Formula; Symmetry; System; Theory; Remark; Result
6H-Ta2Ba4O9; P6_3/m, no. 176; point defect Br_O (4-fold site), 1-in-18 replacement; DFT (PBEsol); -; total magnetic moment per cell 1 μ_B
K2GeSe3; P-1, no. 2; point defect Cl_Se (site 1 of 3), 1-in-18 replacement; DFT (PBEsol); -; "total magnetic moment per cell 1 μ_B; maximum atom-resolved spin moment 0.186 μ_B"
niobium digermanide; P3_212, no. 153; point defect Mn_Nb, 1-in-9 replacement; HISS; doubtful; total magnetic moment per cell 3.978 μ_B
ZrIn3Y3Te8; R-3m, no. 166; point defect Zr_In (q = 0), 30-atom supercell; DFT (r2SCAN); doubtful: the moment doesn't fit the electron count, so bands are partly filled on this k-mesh; "total magnetic moment per cell 2.767 μ_B; maximum atom-resolved spin moment 1.301 μ_B"
GaCo2Ge; Fm-3m, no. 225; point defect v_Ge (q = 0), 32-atom supercell; DFT-LDA; doubtful; total magnetic moment per cell 5.538 μ_B
FeCs4O3; P-1, no. 2; point defect Al_Fe, 1-in-4 replacement; DFT (r2SCAN); doubtful: two programs disagree under PBEsol; total magnetic moment per cell 13 μ_B
Al2Ir3Mn; P-3m1, no. 164; point defect Ge_Al, 1-in-12 replacement; DFT (r2SCAN); doubtful; total magnetic moment per cell 26.06 μ_B
RhAgGeS4; Imma, no. 74; point defect P_S (next to 1 Ag, 1 Ge and 2 Rh), 1-in-16 replacement; r2SCAN+D3(BJ)-ATM; doubtful; "total magnetic moment per cell 0.483 μ_B; maximum atom-resolved spin moment 0.089 μ_B"
GaInPAs; P2, no. 3; point defect v_P (q = 0) (site 1 of 2), 24-atom supercell; r2SCAN+D4; doubtful: the moment doesn't fit the electron count, so bands are partly filled on this k-mesh; "total magnetic moment per cell 0.667 μ_B; maximum atom-resolved spin moment 0.111 μ_B"
c-Zr3N4; I-43d; Re substituting for Zr, 1 in 12; DFT-LDA; doubtful: the moment doesn't fit the electron count, so bands are partly filled on this k-mesh; "total magnetic moment per cell 0.852 μ_B; maximum atom-resolved spin moment 0.246 μ_B"
α-bismuth iron oxide; -; point defect In_Fe, 1-in-8 replacement; rMS-RPBEl; -; "total magnetic moment per cell 5 μ_B; maximum atom-resolved spin moment 3.960 μ_B"
YCuO3; Pnma; Hf substituting for Y, 1 in 8; DFT (PBEsol); doubtful: the moment doesn't fit the electron count, so bands are partly filled on this k-mesh; "total magnetic moment per cell 0.625 μ_B; maximum atom-resolved spin moment 0.048 μ_B"
CaOBr; C2/m, no. 12; point defect H_i (q = 0), 24-atom supercell; r2SCAN+D3(BJ); -; "total magnetic moment per cell 0.982 μ_B; maximum atom-resolved spin moment 0.081 μ_B"
YScGa2N4; P2/m; neutral Y vacancy, 32-atom cell; MS-B86bl; -; "total magnetic moment per cell 3 μ_B; maximum atom-resolved spin moment 0.296 μ_B"
α-cristobalite silicon(IV) oxide; P4_12_12, no. 92; point defect Au_Si, doped with 25% gold; RS-DDH; -; total magnetic moment per cell 1 μ_B
In3AlN4; Pm; neutral Al vacancy (site 1 of 2), 32-atom cell; DFT-LDA; -; "total magnetic moment per cell 2.993 μ_B; maximum atom-resolved spin moment 0.771 μ_B"
ilmenite-type cadmium metastannate; -; point defect Be_Sn, 1-in-8 replacement; optB86b-vdW; -; "total magnetic moment per cell 1.999 μ_B; maximum atom-resolved spin moment 0.405 μ_B"
VTiZr2S8; P-3m1, no. 164; point defect As_S (site 1 of 4), 1-in-24 replacement; DFT-LDA; doubtful: the moment doesn't fit the electron count, so bands are partly filled on this k-mesh; "total magnetic moment per cell 3.14 μ_B; maximum atom-resolved spin moment 1.115 μ_B"
H2VO3; C2/c, no. 15; point defect Ta_V, doped with 12.5% tantalum; DFT (r2SCAN); -; "total magnetic moment per cell 8 μ_B; maximum atom-resolved spin moment 1.046 μ_B"
AlBa3N3; P6_3/m, no. 176; point defect Al_i (q = 0), 42-atom supercell; MS0; -; "total magnetic moment per cell 1 μ_B; maximum atom-resolved spin moment 0.077 μ_B"
PtTiHfS6; P3m1, no. 156; point defect As_S (site 6 of 6), 1-in-24 replacement; r2SCAN+rVV10; doubtful: the moment doesn't fit the electron count, so bands are partly filled on this k-mesh; "total magnetic moment per cell 0.750 μ_B; maximum atom-resolved spin moment 0.205 μ_B"
orthorhombic SiS2; Ibam; Ir substituting for Si, 1 in 16; rVV10; -; "total magnetic moment per cell 1 μ_B; maximum atom-resolved spin moment 0.398 μ_B"
BiLi2CsBr6; R-3, no. 148; point defect Pd_Li, 1-in-6 replacement; DFT (PBEsol); -; "total magnetic moment per cell 1 μ_B; maximum atom-resolved spin moment 0.612 μ_B"
stannite HgCu2SiTe4; -; point defect Mn_Si, 1-in-4 replacement; DFT (r2SCAN); doubtful: the moment doesn't fit the electron count, so bands are partly filled on this k-mesh; "total magnetic moment per cell 3.223 μ_B; maximum atom-resolved spin moment 4.178 μ_B"
Pt4S3Se5; -; point defect Bi_Pt (site 4 of 4) in a sheet, doped with 25% bismuth; vdW-DF2; doubtful; "total magnetic moment per cell 0.407 μ_B; maximum atom-resolved spin moment 0.068 μ_B"
PtTiSr2O6; I4/m, no. 87; point defect Ga_Pt, 1-in-4 replacement; hybrid DFT (HSE06); doubtful; total magnetic moment per cell 1 μ_B
KNa2SbCl6; R3; Sr substituting for Na (site 1 of 2), 1 in 8; LMBJ; -; "total magnetic moment per cell 1 μ_B; maximum atom-resolved spin moment 0.142 μ_B"
Fr2VOF5; I4mm; N substituting for O, 1 in 4; DFT (r2SCAN); -; total magnetic moment per cell 1 μ_B
perovskite RbUO3; -; K substituting for Rb, 1 in 7; BEEF-vdW; -; "total magnetic moment per cell 7.001 μ_B; maximum atom-resolved spin moment 1.067 μ_B"
GaAgSe2O8; C2/m, no. 12; point defect Ag_Ga (q = 0), 48-atom supercell; r2SCAN+D3(BJ)-ATM; -; "total magnetic moment per cell 2 μ_B; maximum atom-resolved spin moment 0.627 μ_B"
wolframite-type gallium orthotantalate; -; point defect Pt_Ga, doped with 25% platinum; AK13; -; "total magnetic moment per cell 1.001 μ_B; maximum atom-resolved spin moment 0.607 μ_B"
CsCl2; I4/mmm, no. 139; point defect Ba_Cs, 1-in-10 replacement; DFT (r2SCAN); -; "total magnetic moment per cell 1 μ_B; maximum atom-resolved spin moment 0.447 μ_B"